With DFT (PBEsol), we obtain for trigonal Ba₂Mg₂O₂SeTe (space group P3m1) a frequency of the lowest Γ-point optical mode (negative values denote imaginary frequencies) of 47.90 1/cm, an ε∞ (isotropic average) of 4.774, a directionally averaged long-wavelength refractive index of 2.185 and a ne − no of -0.140.
Calculations on monoclinic C₃Nb₂W (space group Cm) with r²SCAN+SOC yield a volume of 11.2 Å^3/atom.